Calculations on the gold-hydrogen pair (Au_Si–H_i) in c-Si (charge +1, spin 1/2, about C1 symmetry, nucleus: Si with 3 Si at 2.32 to 2.39 Å and 1 Au at 2.36 Å, 4.01 Å from the atom with the most spin) with DD-PBE0 on HSE06 geometries (remark: the isotropic part lacks core polarization) yield a ²⁹Si Fermi contact term of -7.58 MHz and an anisotropic part b of the silicon-29 hyperfine interaction (where A∥ = a + 2b) of -6.41 MHz. Calculations on P-doped Si3Ge (P-4m2, 3.12% of Ge sites substituted, 3.8×10²⁰ cm⁻³) (ordered alloy, neutral dopants in a periodic supercell, undoped r2SCAN lattice parameters, without SOC) with HSE06 on r2SCAN geometries (remark: not checked against measurements) yield a free-electron count per dopant of 1 and a theoretical bandgap of the undoped material of 0.905 eV. With a collision-limit estimate on PBE0-D3(BJ), we obtain for the gas-phase reaction [Hf(vinyl)4]2 → 2 Hf(vinyl)4 (remark: not checked against measurements; at the collision or kT/h limit) an upper-limit estimate of log10(k_∞ / s⁻¹) at T = 200 °C of 13.0. Calculations on the gas-phase ion-pair formation e⁻ + Zn(allyl) → Zn⁺ + allyl⁻ + e⁻ with B2GP-PLYP-D3(BJ)//ωB97X-D3(BJ) (remark: not checked against measurements) yield a minimum energy thermochemically required for the reaction at 0 K of 8.91 eV.